Computed values

Calculations on La3CePt16In4 in P-43m with HSE06 hybrid DFT yield a density of states N(E) averaged over approximately E_F ± 0.4 eV of 0.469 states/eV per atom.